HISS+SOC predicts that Pb4S3Se [Pmmm] has a calculated VBM–CBM gap of 0.3 eV.

DFT-PBEsol gives CsLaS2 [P6_3/mmc] an effective mass of electrons of 0.60 m0.

DFT-r2SCAN predicts that MgHgZn2O4 [Pmm2] has an effective mass of electrons of 0.15 m0.

DFT-PBEsol gives Na2SiTeO6 [R3] (remark: without LO-TO splitting) a top zone-centre optical mode of 716 cm^-1.

DFT-r2SCAN predicts that rock-salt ZnO [Fm-3m] has a cell parameter a of 4.278 Å, a calculated density of 6.902 g cm⁻³, a mean nearest-neighbour distance of 2.139 Å, a smallest first-neighbour distance of oxygen of 2.139 Å and a maximum distance from O to its first-shell neighbors of 2.139 Å. When it is measured, a = 4.28 Å (NaCl type) and the density is 6.91 g/cm³ (rock salt).

DFT-r2SCAN gives SnTi3C2Ge2 [Pmm2] (remark: doubtful: it relaxed to a cell whose proportions differ from the given one's by over 8%; without LO-TO splitting) a top zone-centre optical mode of 612 cm^-1.

DFT-PBEsol gives Fr2CdH4 [I4/mmm] an effective mass of electrons of 0.28 m0.

DFT-r2SCAN gives BiSbO4 [Cm] a formation enthalpy of -1.4 eV per atom.

DFT-r2SCAN predicts that normal spinel magnesium orthostannate [Fd-3m] has a maximum zone-centre phonon frequency ω_max of the modelled cell of 728.2 cm^-1.

DFT-PBEsol gives NaLuRuH6 [F-43m] (under +2.25% shear between [110] and [001]) an E_strain of 0.725 meV per atom and a stress in shear of 1.163 GPa.

DFT-r2SCAN predicts that Cu2P [Fm-3m] has a formation enthalpy of -0.1 eV per atom.

PET-OMat-S (machine-learned potential) gives YNi4Ga [Cmmm] a formation enthalpy of -0.5 eV per atom.

DFT-r2SCAN predicts that TlSiP [R3m] (using the AlSiP cell parameters) has a calculated VBM–CBM gap of 0.3 eV.

PET-OMat-S (machine-learned potential) gives Sc3In3Sn2GeAl3 [P-1] a K0 of 68 GPa.

DFT-r2SCAN predicts that Pb4C3Ge [I-42m] has a D(E) averaged from about 0.2 eV below to about 0.2 eV above EF of 0.074 states/eV per atom.

DFT-r2SCAN predicts that B3P2Sb [P3m1] (+1% equibiaxial strain in (0001), other strain components zero) has a mean nearest-neighbour distance of 2.002 Å, a smallest first-neighbour distance of phosphorus of 1.925 Å and a maximum distance from P to its first-shell neighbors of 2.072 Å.